First-principles data

DFT-r2SCAN run on amorphous In-Ga oxide (In:Ga = 1:1), Ga atom (with a share of the trapped electrons; neighbours O at 1.86, 1.90 and 1.99 Å; nearest metal In at 2.55 Å; 1.61 Å from the defect) at an O vacancy (charge 0; the missing O was bonded to 1 In and 2 Ga; nearest metals Ga at 1.6 Å, In at 2.2 Å, Ga at 3.1 Å, Ga at 3.7 Å and In at 3.8 Å) (remark: a learned potential made the glass) finished: s-electron gain inside the atomic sphere vs. the same atom with no defect = 0.10
DFT-PBEsol run on Ti-substituted Pca2₁ HfO2, 12.5% of cation sites, fully relaxed, single Hf28Ti4O64 SQS (remark: not checked against measurements) finished: mean electronic dielectric constant = 5.45
r2SCAN+rVV10 run on monoclinic (P21/c) HfO2 with Sc on 6.25% of the cation sites and compensating vacancies on 1.56% of the O sites, clamped to the polar phase's (111) plane at -2% biaxial strain, in its own lowest orientation, one quasi-random Hf30Sc2O63 cell (remark: not checked against measurements; the monoclinic phase is strongly distorted) finished: εr^S (static, mean) = 20.4, low-frequency clamped dielectric constant normal to the film, long axis at about 55° and twofold axis at about 55° to the normal, normal within its acute angle = 20.3, mean electronic dielectric constant = 4.55, ε_min^S (static, smallest principal value) = 15.0, intermediate principal value of the clamped static dielectric tensor = 19.8, highest principal static k value at fixed strain = 26.4
PBEsol on r2SCAN+rVV10 geometries run on unsupported 6-cation-layer HfO2 (101) slab cleaved from the tetragonal P42/nmc phase, indexed to lattice parameters 3.6, 3.6 and 5.2 Å, clean slab, each 45 Å² surface cell containing 1 O vacancy and 2 Sm on second-cation-layer Hf sites (remark: the same calculation in r2SCAN+rVV10 missed its lab check; the doped film is only metastable; the doped film is only metastable with the dopants in the middle) finished: segregation energy from the film's middle (negative if favorable) = -0.479 eV per Sm
PBE0-D3(BJ) run on gas-phase reaction Si(NMe2)2(OH)2 → Si(NMe2)(OH)2 + NMe2 finished: length of the Si-N bond to the dissociating ligand before dissociation = 1.701 angstrom, total Wiberg-Mayer bond order to the leaving ligand = 0.84, relaxed bond force constant k_relaxed for the bond that dissociates = 460 N/m, Q_Bader(L), L = leaving ligand, reactant geometry = -0.77 e, electronic bond dissociation energy without fragment relaxation = 425 kJ/mol
DFT-HSE06 run on GaInO4Zn in P2/m, No. 10, point defect Pt_Ga, Ga and Zn ordered in rows, charge +2, spin 1/2, about C1 symmetry, nucleus: Ga with 5 O at 1.85 to 2.17 Å, 3.45 Å from the atom with the most spin finished: CQ(⁶⁹Ga) = 21.7 MHz, asymmetry of the EFG tensor = 0.85, Voronoi spin population of the atom = 0.009 electrons, s contribution to the site's PAW-sphere spin magnetisation = 0.002 electrons, p-projected spin magnetization within the atom's PAW sphere = 0.008 electrons, atomic d spin population ρd (PAW sphere) = 0.005 electrons
DD-r2SCAN run on 4H-CSi in P63mc, No. 186, point defect Au_Si, at the h site of Si, total magnetic moment 3 μ_B for q = 0 and 2 μ_B for q = -1 (remark: such values missed their lab check) finished: emission FWHM at 0 K for electron capture in charge state 0 = 0.31 eV, full width at half maximum of the emission band at 0 K for hole capture at charge -1 = 0.31 eV
transition-state theory on r2SCAN+rVV10 run on hydroxylated (-111) surface of monoclinic ZrO2, with 4.5 bridging OH groups per nm², tricarbonyl(trimethylenemethane)ruthenium adsorbed, 1.33 nm² supercell, gas pressure 10 Pa (remark: not checked against measurements) finished: log10 of the equilibrium fractional coverage by the intact molecule at 250 °C, ignoring reactions = -6.8